{"formula": "Hf3FeCo2Pt6", "sg": "C2/m", "xc": "r2SCAN+rVV10", "remark": "doubtful: it includes the strain energy of another functional's geometry", "energy of mixing from HfCoPt2 and HfFePt2 in the P4/mmm structure [meV/atom]": 9.376}